Computed values

At the ωB97M-V//ωB97X-D3(BJ) level, the gas-phase dissociative electron attachment e⁻ + MgCp(SiH3) → MgCp⁻ + SiH3 (remark: not checked against measurements) shows a thermochemical threshold energy at 0 K of 1.69 eV. At the ωB97M-V/SMD//B3LYP-D4 with no outer waters and a literature proton hydration energy level, the aqueous acid–base equilibrium [Fe(C3H2O4)(H2O)4] ⇌ [Fe(C3H2O4)(OH)(H2O)2]⁻ + H⁺ + H2O (ligand, in any protonation state: malonate) (remark: this method missed its lab check; the method's mean absolute error on like measurements is 4.1 log units) shows a pKa at 25 °C of 8.4 and a standard Gibbs energy of reaction at 25 °C of 47.7 kJ/mol. According to ωB97X-D3(BJ), the transition state of the gas-phase oxidative addition Rh(CH2CHCH2)(CO)2 + HF → RhH(CH2CHCH2)F(CO)2 (singlet path) has a magnitude of the imaginary frequency of 1022 cm-1 and a total Hirshfeld charge on the first reactant's atoms of 0.31 e. According to TASK, La on Si's site near the interface of SiO2 on Si(001) (model 3) (2.0 Å into the amorphous SiO2 from interface 2, at a site bonded to 4 O) (remark: one site in one model; shallow levels aren't counted) has a stable charge across the gap of Si of -1 e. At the PBEsol on HSE06 geometries level, the calcium-germanium pair (Ca_Al–Ge_Al) in corundum (alumina) (+2 charge state, S = 1, near-C1 symmetry) shows a net spin on all the Al atoms of -0.01 electrons, a net spin on all the Ca atoms of 0.03 electrons, a net spin on all the Ge atoms of 0.00 electrons and a net spin on all the O atoms of 1.98 electrons. According to r²SCAN+rVV10, the reaction Si-C + H2S → Si-SH + H-C of one molecule with one Si-C bond in bridged organosilica glass (SiCOH) with 25% CH2 and 75% O bridges (simulated as Si32C16O48H32) (average of 3 typical bonds) (remark: barely checked against measurements; the glass is a bond-switching model; probably about 0.2 eV too low, to judge by coupled cluster on molecules) has a transition-state energy (relative to the free gas and the empty glass) of 2.43 eV and an activation barrier (from the molecule's lowest state beside the bond) of 2.95 eV. At the DFT-r2SCAN level, diamond (space group Fd-3m) doped with 1.56 at.% substitutional tellurium on carbon sites (2.8×10²¹ atoms/cm³) (periodic dopant array, charge state q = 0, cell fixed to the undoped r2SCAN lattice, local symmetry 3m) (remark: another form is close in energy, and other methods may prefer it) shows a mean linear lattice strain if the cell were freed of 1.795 % and a linear lattice strain per dopant density of 6.48 Å³. At the rev-vdW-DF2//r²SCAN+rVV10 level, the reaction O-H* + SiMe3(NMe2) → O-SiMe3* + HNMe2 (first ligand exchange) on hydroxylated monoclinic ZrO2(-111), with 4.5 bridging OH per nm² (1.33 nm² cell) (remark: r2SCAN+rVV10 missed its lab check on barriers) shows an activation barrier (largest rise from a minimum to a saddle) of 0.63 eV, a transition-state energy (relative to the separated reactants) of -0.15 eV and a reverse barrier (largest rise from a minimum to a saddle) of 1.12 eV. According to r²SCAN+rVV10, a C atom (bonded to 2 C and N) of intact adsorbed aniline on fluorinated wurtzite ZnO(10-10), with 11.9 F per nm² (coverage 0.75 per nm²) (remark: the surface is metastable, as it has a lower form; a bond of the surface opens) has a bond length C-C of 1.39 Å, a bond length C-N of 1.45 Å and a height above the adsorbate-free surface's top heavy atom of 2.0 Å. At the HSE06 ΔSCF on r²SCAN geometries level, an O atom (neighbours Zn at 1.93 Å (which has 3 O), Zn at 1.95 Å (4 O), Zn at 1.98 Å (5 O), Zn at 2.01 Å (4 O); 2.67 Å from the defect) at an O vacancy holding one H (charge -1; as H on metal; the missing O was bonded to 1 Ga and 3 Zn; nearest metals Zn at 1.8 Å, Zn at 1.9 Å, Ga at 2.3 Å, Zn at 2.4 Å and Zn at 3.3 Å) in amorphous gallium zinc oxide with an atomic Ga:Zn ratio of 1:2 (remark: not checked against measurements; a learned potential made the glass; metals trap two of the electrons, and in HSE06 such forms are almost never as stable as charge +1; includes a lasting rearrangement of the glass; without the cell's charged background, about 0.2 eV higher per unit of positive charge) shows a core-level O 1s binding-energy shift (relative to its element's mean in the defect-free film) of -0.57 eV. At the r²SCAN+rVV10 level, a freestanding rutile-type GeO2 (P42/mnm) nanosheet with (110) faces and a thickness of 6 cation layers (2×1 surface cell, unpassivated, 2 N substituting O plus 1 O vacancy per 36 Å² cell, dopants in the outermost cation layer) (remark: not checked against measurements) shows a mean number of cations bound to N of 3, a mean bond length of N of 1.870 Å, a mean Bader charge of N of -1.50 e, a shortest distance from N to N of 3.60 Å, a shortest distance from N to O vacancy of 2.60 Å and a mean change in the bond vectors far from the dopants of 0.00 Å. According to DFT-r2SCAN, an O atom (bonded to 2 Ga and 1 Zn; 2.67 Å from the defect) at interstitial H (charge -1; as H on metal; nearest metals Ga at 1.6 Å, Zn at 1.8 Å, Ga at 2.8 Å, Ga at 2.9 Å and In at 3.1 Å) in amorphous In-Ga-Zn oxide (In:Ga:Zn = 1:4:1) (remark: not checked against measurements; a learned potential made the glass; usually not the lowest form at this charge; includes a lasting rearrangement of the glass; without the cell's charged background, about 0.2 eV higher per unit of positive charge; with the core hole its sign may differ) has an initial-state O 1s binding-energy shift (relative to its element's mean in the defect-free film) of 0.03 eV and an initial-state O 1s binding-energy shift (relative to the same atom without the defect) of -0.05 eV. At the PBEsol on HSE06 geometries level, the titanium-carbon pair (Ti_Si–C_i) in 4H-silicon carbide (4H polytype, charge +1, spin 1/2, on the quasi-cubic site of Si, about Cs symmetry, nucleus: C with 4 Si at 1.87 to 1.89 Å, 3.05 Å from the atom with the most spin, mean of 2 alike) (remark: this charge is never the stable one) shows an isotropic ¹³C hyperfine coupling a of 9.63 MHz, an axial ¹³C hyperfine coupling b (A∥ = a + 2b) of 1.82 MHz and a net spin on the atom (in its Voronoi cell) of 0.017 electrons. At the DFT (LDA) level, a bilayer of MoSiGeN4 (N-Si-N-Mo-N-Ge-N from the bottom) on MoSiGeN4 (N-Ge-N-Mo-N-Si-N from the bottom) sliding from AbBcBbA BcCaCcB to AbBcBbA CaAbAaC stacking (stacking notation starts at the bottom, capitals mark anions) (remark: not checked against measurements) shows a 2D elastic constant C11 of one layer of 512.5 N/m and a 2D elastic constant C12 of one layer of 159.6 N/m. At the DFT-r2SCAN level, polar orthorhombic (Pca21) ZrO2 with Sc on 6.25% of the cation sites and Cl on 3.12% of the anion sites (stress-free, one quasi-random Zr30Sc2O62Cl2 cell, single domain, axis 1 the long one and 3 along the polarization as counted from fluorite) (remark: not checked against measurements) shows an elastic constant C44 of 79 GPa, an elastic constant C55 of 76 GPa and an elastic constant C66 of 111 GPa. According to HSE06 on r²SCAN geometries, F-43m GaP with [Se_P] = 1.5×10²¹ cm⁻³ (6.25% of P sites) (neutral dopants arranged periodically, fixed undoped r2SCAN cell, without spin-orbit interaction) (remark: this method missed its lab check) has an optical effective mass (undoped host with as many electrons in rigid bands) of 0.411 m_e and a unscreened plasma energy (undoped host with as many electrons in rigid bands) of 2.28 eV.